Calculated properties

crystal & system & theory & remark & large-signal out-of-plane permittivity over ±1 MV/cm & through-thickness polarization induced by a 1 MV/cm field [μC cm⁻²] & ESD (1 MV/cm, field normal to film) [J/cm³] \\
\hline
LaScO3 perovskite & (001) film at -3% biaxial strain, space group P21/m, pseudocubic axes a ≤ b, single domain at 0 K and fixed strain & DFT-LDA & not checked against measurements & 34.8 & 2.99 & 1.51 \\